CsSrF3 [Pm-3m] was studied in GGA-PBE (remark: doubtful), where its hole mass (harmonic mean over directions) equals 1.591 m_e.
Within GGA-PBE, InGaAlN3 [P3m1] is found to have a hole mass (harmonic mean over directions) of 0.523 m_e.
RbAgCl<sub>2</sub> [P-3m1] was studied in PW91, where its hole mass (harmonic mean over directions) equals 1.610 m_e, its elastic constant C11 equals 35.65 GPa, its elastic constant C12 equals 22.76 GPa, its elastic constant C13 equals 20.09 GPa and its elastic constant C33 equals 52.87 GPa.
CsCu<sub>2</sub>Cl<sub>3</sub> [Cmcm] (ε<sub>biax</sub> = +1.6% in the (001) plane) was studied in GGA-PBEsol, where its hole mass (harmonic mean over directions) equals 3.203 m_e, its energy relative to the unstrained cell equals 0.235 meV/atom and its mean in-plane stress, positive in tension equals 0.255 GPa.